ωB97M-V//r²SCAN+rVV10 predicts that ZnEt2 adsorbed on α-cristobalite SiO2(101) with 2.4 OSiMe3 and 2.4 OH per nm² (non-dissociative adsorption, θ = 0.61 nm⁻²) (remark: not checked against measurements; distant slab atoms move, so it may depend on the cell's size; one of several forms of this termination) has an Ead (negative values indicate attraction to the surface) of -0.96 eV.